Compound, Functional, Minimum bond length from adsorbed-species titanium to surface nitrogen [Å], Minimum Ti-Ti bond length between adsorbate and surface [Å], Minimum bond length from adsorbed-species oxygen to surface titanium [Å], Minimum bond length from adsorbed-species nitrogen to surface titanium [Å], Carbon–carbon bond length in the adsorbate [Å], Ti–O bond length in the adsorbate [Å]
Ti(CH3CH(CH3)O)(NH2) adsorbed on a (100)-oriented TiN substrate with a mixed N/Ti terminating layer, rev-vdW-DF2, 1.87, 2.88, 2.21, 2.26, 1.52, 1.91